First-principles data

Hf$_3$ON$_3$Cl (space group R$\bar{3}$m, No. 166), wavelength: 248, thickness: 2000, diameter: 50, bias: 3, gap: HSE06, bands: semilocal by AMSET (on r²SCAN's bands) => electron mobility in the photodiode 44.1 cm²/Vs, photodiode hole mobility μ$_h$ 30.5 cm²/Vs
BaThIr4Ge4 (space group P4/mmm) by r2SCAN => average volume per atom 20 Å³ per atom